CoAu (space group P4/mmm) was studied in DFT (PBEsol), where its volume per atom equals 13.8 Å3/atom.
The (11-20) surface of Mg2ZnO3 (space group P-3m1) (7.5 Å film) was studied in HSE06 hybrid DFT, where its calculated minimum vertical band gap equals 2.699 eV.
Within SevenNet-l3i5 (machine-learned potential), a neutral Li interstitial (Liᵢ) in cubic Ge₃N₄ (germanium nitride) (space group I-43d) (28-atom cell, from the pure elements) is found to have a formation enthalpy of 1.62 eV.
Sr substituting for Ca in 6R-CaSi2 (space group R-3m) (1 in 8) was studied in PBE+D3(BJ) (remark: doubtful: it includes the strain energy of another functional's geometry), where its substitution energy E_sub equals 0.18 eV.
Within DFT (PBE), LuFeAlO4 (space group Cm) is found to have a maximum atom-resolved spin moment of 3.543 Bohr magnetons.
rhombohedral ordered In₀.₅Ga₀.₅Te (space group R-3m) was studied in DFT (PBEsol), where its ΔEf equals -0.25 eV/atom.
Neutral interstitial Ge (Geᵢ) in monoclinic ordered Sn₀.₅Ge₀.₁Si₀.₄ (space group Cm) (30-atom cell, from the pure elements) was studied in PET-OMAD-S (machine-learned potential), where its formation enthalpy equals 1.42 eV.
rhombohedral K₄ZnP₂ (potassium zinc phosphide) (space group R-3m) was studied in DFT (PBEsol), where its ΔEf equals -0.41 eV/atom.